First-principles data

Calculations on the recoil ejection of H from the surface of Ge(100)-(2×1), with one SH and one H on each dimer, and every SH on the same side of the row (kick along the outward normal to the H atom, which has 1 H-Ge bond to the surface and lies 0.89 Å below the highest atom, 1.28 nm² cell at 0 K, one trajectory after a recoil of 3.314 eV) with r²SCAN molecular dynamics yield a restoring force on H at 2.26 fs of 2.69 eV/Å, a restoring force on H at 5.28 fs of 2.18 eV/Å, a restoring force on H at 9.8 fs of 0.69 eV/Å and a restoring force on H at 16.14 fs of 0.28 eV/Å.